F6MoPb (P312), +1.5% [0001] uniaxial strain
functional: CHGNet 0.3.0 (machine-learned potential)
mean atomic volume: 17.8 A^3/atom

Fe4Pd2Pt3 (C2/m)
functional: SevenNet-0 (machine-learned potential)
mean atomic volume: 14.0 A^3/atom

S4SnZr (P-4m2), -3% [001] uniaxial strain
functional: PET-MAD-S 1.6+D3(BJ) (machine-learned potential)
mean atomic volume: 23.1 A^3/atom

potassium tetrachloroplumbate(II) (C2/m)
functional: HSE06 hybrid DFT
mean atomic volume: 32.4 A^3/atom